CrB-type TaB by r2SCAN (remark: not checked against measurements) → specific Sharvin conductance, (111) plane 0.496 ×10¹⁵ S/m², average Sharvin conductance per unit area over all plane orientations 0.517 ×10¹⁵ S/m²
C14 Laves phase CaCd2, r2SCAN structure by r2SCAN → specific Sharvin conductance, (0001) plane 0.365 ×10¹⁵ S/m², specific Sharvin conductance, (10-10) plane 0.382 ×10¹⁵ S/m², specific Sharvin conductance, (11-20) plane 0.401 ×10¹⁵ S/m², specific Sharvin conductance, (10-11) plane 0.406 ×10¹⁵ S/m²
CuAu I, r2SCAN structure by r2SCAN + SOC (remark: the lattice has imaginary phonons at 295 K in one or more functionals) → specific Sharvin conductance, (001) plane 0.861 ×10¹⁵ S/m², specific Sharvin conductance, (100) plane 0.949 ×10¹⁵ S/m², specific Sharvin conductance, (110) plane 0.900 ×10¹⁵ S/m², specific Sharvin conductance, (101) plane 0.883 ×10¹⁵ S/m², specific Sharvin conductance, (111) plane 0.926 ×10¹⁵ S/m²
Li2RhGa (F-43m), r2SCAN structure by r2SCAN + SOC → specific Sharvin conductance, (001) plane 0.806 ×10¹⁵ S/m², specific Sharvin conductance, (110) plane 0.762 ×10¹⁵ S/m², specific Sharvin conductance, (111) plane 0.764 ×10¹⁵ S/m²
LiPtAl2 (Fm-3m), r2SCAN structure by r2SCAN → specific Sharvin conductance, (001) plane 0.682 ×10¹⁵ S/m², specific Sharvin conductance, (110) plane 0.689 ×10¹⁵ S/m², specific Sharvin conductance, (111) plane 0.723 ×10¹⁵ S/m²
YNiSi3 (Cmmm), r2SCAN structure, axes a < c < b by HSE06 → specific Sharvin conductance, (111) plane 0.420 ×10¹⁵ S/m²
La3Ru8B6 (Fmmm), r2SCAN structure, axes a < b < c by r2SCAN → specific Sharvin conductance, (001) plane 0.386 ×10¹⁵ S/m², specific Sharvin conductance, (100) plane 0.570 ×10¹⁵ S/m², specific Sharvin conductance, (010) plane 0.386 ×10¹⁵ S/m², specific Sharvin conductance, (110) plane 0.547 ×10¹⁵ S/m², specific Sharvin conductance, (101) plane 0.564 ×10¹⁵ S/m², specific Sharvin conductance, (011) plane 0.417 ×10¹⁵ S/m²
Ca2Zn3Sn6 (Cmcm), r2SCAN structure, axes c < a < b by LAK → specific Sharvin conductance, (111) plane 0.241 ×10¹⁵ S/m²
La3Ga4Cl (I4/mcm), r2SCAN structure by LAK → specific Sharvin conductance, (001) plane 0.222 ×10¹⁵ S/m², specific Sharvin conductance, (100) plane 0.187 ×10¹⁵ S/m², specific Sharvin conductance, (110) plane 0.178 ×10¹⁵ S/m², specific Sharvin conductance, (101) plane 0.216 ×10¹⁵ S/m², specific Sharvin conductance, (111) plane 0.204 ×10¹⁵ S/m²
Nb2B3 (Cmcm), r2SCAN structure, axes c < a < b by r2SCAN → specific Sharvin conductance, (111) plane 0.731 ×10¹⁵ S/m²
D024 TiPd3 (P63/mmc), r2SCAN structure by PBEsol → specific Sharvin conductance, (0001) plane 0.225 ×10¹⁵ S/m², specific Sharvin conductance, (10-10) plane 0.165 ×10¹⁵ S/m², specific Sharvin conductance, (11-20) plane 0.166 ×10¹⁵ S/m², specific Sharvin conductance, (10-11) plane 0.179 ×10¹⁵ S/m²
ZrRhP (Pnma), r2SCAN structure, axes b < a < c by HSE06 (remark: its Fermi surface is small, so slight doping could change this greatly; this method found a gap on its coarse mesh, which may be false) → specific Sharvin conductance, (111) plane 0.0306 ×10¹⁵ S/m²